Computed values

1. tungsten molybdenum nitride W₂MoN₃ (C2), neutral W_Mo, periodic cell with 36 atoms: r2SCAN meta-GGA density of states within about 0.4 eV of the Fermi level 0.523 states/eV per atom
2. intermetallic BaLaAu₄, (112̄0) slab, thickness ≈ 7 Å, indices referred to the ordered cell, Cu substituted for the outermost Au: AM05 work function 2.45 eV
3. TiPdAl (P63/mmc), (10-10) surface, 3.8 Å film: GGA-PBEsol work function 4.64 eV
4. (100)-oriented intermetallic Ta₄FeCo surface (I422), thickness t = 9.0 Å: r2SCAN meta-GGA density of states within about 0.2 eV of the Fermi level 1.134 states/eV per atom
5. Cu3SbS4 (P-43m), As substituting for S, 25% As: AM05 density of states within about 0.4 eV of the Fermi level 0.432 states/eV per atom
6. Y8P4Se3 (C2/m), neutral Y vacancy (next to 3 P and 2 Se), 30-atom cell, from the pure elements: DFT-LDA (remark: doubtful: it includes the strain energy of another functional's geometry) formation energy 3.63 eV
7. Ga₃As₂Sb (R3), neutral Ga_As (site 1 of 2), 24 atoms per supercell, pure elements as reference: PET-OMat-S (machine-learned potential) formation energy 1.53 eV
8. YPt2GaGe (P4/nmm), (100) surface, 4.1 Å film: HSE06 hybrid DFT density of states within about 0.2 eV of the Fermi level 0.395 states/eV per atom
9. tantalum telluride TaTe₅ (Cmcm), neutral V_Te (6-fold site), 36-atom simulation cell, Ta-rich chemical potentials: TM (remark: doubtful: it includes the strain energy of another functional's geometry) formation energy 0.47 eV
10. lithium rhenium nitride Li₅ReN₄ (Pmmn), Mo_Re, 1/4 substitution: GGA-PBEsol reflectance at 589 nm 18.79 %, refractive index at 589 nm 2.530, extinction coefficient at 589 nm 0.016, refractive index at 193 nm 2.209, extinction coefficient at 193 nm 1.267
11. WTiSi₂C₄ (P3m1): r2SCAN+SOC density of states within about 0.2 eV of the Fermi level 0.285 states/eV per atom
12. In₇AlAs₃Sb₅ (P3m1), neutral Alᵢ, 48 atoms per supercell, pure elements as reference: SG4 (remark: doubtful) formation energy 1.26 eV
13. magnesium vanadium oxide Mg₅VO₆ (C2/m), neutral v_Mg (site 3 of 3), periodic cell with 36 atoms: r2SCAN meta-GGA calculated widest gap near the Fermi level 2.334 eV, calculated gap between filled and empty levels 0.017 eV
14. francium copper bromide Fr₄CuBr₃ (Cmmm): PET-MAD-S 1.6 (machine-learned potential) formation energy -1.33 eV per atom
15. (101̄0)-oriented intermetallic Zr₆Ga₂Al surface (P6̄2m), thickness t = 19.5 Å: HSE06 hybrid DFT work function 3.61 eV
16. intermetallic SrPtZn (P6₃/mmc), Ga_Zn, 1/8 substitution: GGA-PBEsol (remark: doubtful) substitution energy -0.44 eV